We ran PBEsol on K4ZnSb2 (R-3m, #166) (remark: doubtful) and found that its direction-averaged optical dielectric constant is 5.306 and its direction-averaged n(0) is 2.304.

We ran r2SCAN+D4+SOC on Cd2HgSeTe2 (Imm2, #44) and found that its theoretical minimum direct energy gap is 0.275 eV.

We ran r²SCAN on Na3Ag2AuF6 (C2/m, #12) and found that its total (electronic + ionic) dielectric constant is 5.

When Ga4N2AsSb (Pmm2, #25) is calculated with PBEsol, the E_f is 0.0 eV per atom.